Calculated properties

Formula; Symmetry; Case; Method; Remark; Result
NbP(001)/Sr₂Sn(100) stack; -; -; r2SCAN+rVV10; -; "shortest interatomic distance across the interface 2.93 Å; interface dipole potential step ΔV 2.63 eV"
YAlO₃(100)/Rb₂SnCl₆(110) heterojunction; -; -; r2SCAN+rVV10 with HSE06 band edges; -; "valence band offset Ev(film) − Ev(substrate) 0.447 eV; conduction band offset Ec(film) − Ec(substrate) 4.03 eV"
P-62m TaN(10-11) on Pm-3m HoMg(100); -; -; r2SCAN+rVV10; -; "work of separation (WoS) 2.96 J/m2; shortest interatomic distance across the interface 2.36 Å; contact potential difference V_CPD 1.03 eV"
RuTe₂(100)/GaSb(110) heterojunction; -; -; r2SCAN+rVV10 with HSE06 band edges; -; "valence band offset Ev(film) − Ev(substrate) -0.954 eV; conduction band offset Ec(film) − Ec(substrate) -0.868 eV"
TaO₂(100)/ZrSe₂(0001) stack; -; -; r2SCAN+rVV10; -; "shortest interatomic distance across the interface 2.86 Å; interface dipole potential step ΔV -0.784 eV"
NiSi(001)/MgAs₄(100) Schottky contact; -; -; r2SCAN+rVV10 with HSE06 band edges; this method failed a lab check: a barrier's change between two metals on one substrate; "Schottky barrier to the conduction band 0.892 eV; Schottky barrier to the valence band 0.510 eV"
MgBr2 on PtSSe; -; -; HSE06 with r2SCAN's spin-orbit shift; -; "computed band gap Eg of the bottom layer 2.11 eV; computed band gap Eg of the top layer 5.90 eV"
ZnₓMg₁₋ₓS (x = 0.4375)/GaP heterojunction on a (110) Zn₀.₄₃₇₅Mg₀.₅₆₂₅S substrate; -; -; HSE06+SOC; this method failed a lab check: barrier for electrons; conduction band offset Ec(second layer) − Ec(first layer) -0.0679 eV
Rb₂Te(110)/tetragonal BaTiO₃(210) stack, fit 2; -; -; r2SCAN+rVV10; -; "work of separation (WoS) 0.822 J/m2; shortest interatomic distance across the interface 2.58 Å; interface dipole potential step ΔV -0.876 eV"
Mo(100)/CaO(100) Schottky contact; -; -; r2SCAN+rVV10 with HSE06 band edges; this method failed a lab check: a barrier's change between two metals on one substrate; "Schottky barrier to the conduction band 1.24 eV; Schottky barrier to the valence band 4.07 eV"
SnO(001)/monoclinic BiVO₄(010) stack; -; -; r2SCAN+rVV10; -; "work of separation (WoS) 0.590 J/m2; shortest interatomic distance across the interface 2.92 Å; interface dipole potential step ΔV -1.11 eV"
Ba₂PCl(0001)/Si(100) stack, fit 4; -; -; r2SCAN+rVV10; -; "work of separation (WoS) 0.673 J/m2; shortest interatomic distance across the interface 2.19 Å; interface dipole potential step ΔV -1.07 eV"
Rb₂Se(111)/hexagonal MoS₂(0001) stack; -; -; r2SCAN+rVV10; -; "work of separation (WoS) 0.276 J/m2; shortest interatomic distance across the interface 3.55 Å; interface dipole potential step ΔV -1.63 eV"
Sb(0001)/cubic C(111) stack; -; -; r2SCAN+rVV10; -; shortest interatomic distance across the interface 2.35 Å
monolayer MoTe2 on Pt(110); -; -; r2SCAN+rVV10 with HSE06 band edges; this method failed a lab check: a barrier's change between two contacts, against spectra; "Schottky barrier to the conduction band 0.820 eV; Schottky barrier to the valence band 0.555 eV"
MgGeP₂(001)/SnTe(100) stack, fit 2; -; -; r2SCAN+rVV10; -; "work of separation (WoS) 0.817 J/m2; shortest interatomic distance across the interface 2.51 Å; interface dipole potential step ΔV 0.920 eV"
RuAl(110)–HfO₂(001) (tetragonal zirconia type) interface; -; -; r2SCAN+rVV10; -; interfacial distance 1.71 Å
TiN(001)–rock salt-structured KBr(001) interface; -; -; r2SCAN+rVV10; -; interfacial distance 3.16 Å
P4/mmm TaRu(101) on Fm-3m Al(111); -; -; r2SCAN+rVV10; -; "work of separation (WoS) 3.67 J/m2; shortest interatomic distance across the interface 2.43 Å; contact potential difference V_CPD 0.557 eV"
P63/mmc Sr(0001) on F-43m CdSe(110); -; -; r2SCAN+rVV10; this method failed a lab check: work of separation; work of separation (WoS) 1.53 J/m2
Ta(110)/AlGaAs₂(100) [zincblende (110)] stack; -; -; r2SCAN+rVV10; this method failed a lab check: work of separation; work of separation (WoS) 2.73 J/m2
Ti₈Sr₇BaO₂₄; Pm-3m, #221; partner: Pd(001); r2SCAN+rVV10; -; "r2SCAN+rVV10 work of adhesion Wad with Pd(001) 1.91 J/m2; r2SCAN+rVV10 wetting ratio with Pd(001) 0.46"
InTaO₄(010)/CuInSe₂(101) stack, fit 2; -; -; r2SCAN+rVV10; -; "work of separation (WoS) 0.647 J/m2; shortest interatomic distance across the interface 1.96 Å; interface dipole potential step ΔV 0.0426 eV"
Li₂CeP₂(0001)/Sb₂Te₃(0001) heterojunction; -; -; r2SCAN+rVV10 with HSE06 band edges; -; "valence band offset Ev(film) − Ev(substrate) -0.224 eV; conduction band offset Ec(film) − Ec(substrate) 1.00 eV"
GaAs(110)/KBiS₂(10-14) stack; -; -; r2SCAN+rVV10; -; "work of separation (WoS) 0.543 J/m2; shortest interatomic distance across the interface 2.34 Å; interface dipole potential step ΔV 1.59 eV"
MgMoN₂(0001)/OsP₂(001) stack; -; -; r2SCAN+rVV10; -; "work of separation (WoS) 2.32 J/m2; shortest interatomic distance across the interface 1.76 Å; interface dipole potential step ΔV -1.64 eV"
F-43m ScNiSb(110) on R3c BiAlO3(11-20); -; -; r2SCAN+rVV10 with HSE06 band edges; -; "valence band offset Ev(film) − Ev(substrate) 3.04 eV; conduction band offset Ec(film) − Ec(substrate) -0.284 eV"
R-3c Al2O3(01-12) on P3221 SiO2(10-11), fit 2; -; -; r2SCAN+rVV10 with HSE06 band edges; -; "valence band offset Ev(film) − Ev(substrate) 0.903 eV; conduction band offset Ec(film) − Ec(substrate) 1.24 eV"
LuSi–Si(110) interface; -; -; r2SCAN with HSE06 band edges; -; "Schottky barrier to the conduction band 0.342 eV; Schottky barrier to the valence band 0.777 eV"
orthorhombic copper germanide; -; -; r2SCAN+rVV10; -; formation energy 0.0 eV atom⁻¹
CdGaON; Pca21; -; r2SCAN; -; mean atomic volume 13 Å^3/atom
Zn₃Mo electrode on amorphous Al₂O₃; -; -; r2SCAN; "a learned potential made the glass; this method failed a lab check: effective work function on HfO₂"; WF_eff 3.89 eV